| Compound | Space group | System | Functional | Remark | Shortest interatomic distance to Si at the core in charge state -1 [angstrom] | Löwdin atomic charge of Si at the dislocation core (defect charge state -1) [e] | Lowest-energy site to core center distance (q = -1) [angstrom] | Excess Voronoi cell volume in the defect-free core at its preferred segregation site (charge state -1) [%] |
|---|---|---|---|---|---|---|---|---|
| gallium phosphide (GaP) | F-43m | substitutional Si on the P site at the Ga core of the Lomer edge dislocation, Burgers vector 1/2⟨110⟩, line along ⟨110⟩, glide plane (001), core structure: 5/7 ring, one defect per 15.4 Å of line | DFT (r2SCAN) | the crystal between the cell's cores is strongly sheared | 2.42 | -0.04 | 2.4 | 24.3 |